First-principles data

r²SCAN predicts that YNiSn(101) [Pnma, no. 62] (top layer Y, then YNiSn) has a tensile surface stress averaged over directions of 0.3 N/m.